Calculated properties

L12 TiAl<sub>3</sub> [Pm-3m] | DFT-LDA | density of electronic states g(E) within roughly 0.2 eV on either side of the Fermi level: 0.605 states/eV per atom | average Fermi velocity: 5.023 10⁵ m/s